| Formula | Symmetry | System | Theory | Result |
|---|---|---|---|---|
| HfWO5 | Pmn21 | -0.5% uniaxial strain along [001] | DFT (r2SCAN) | strain energy per atom 0.267 meV/atom; uniaxial stress (tension positive) -1.043 GPa |
| ilmenite-type LiAsO3 | R-3 | +1.6% biaxial strain in the (0001) plane, other dimensions held | GW (G₀W₀@PBE) | theoretical band-gap energy 5.6 eV |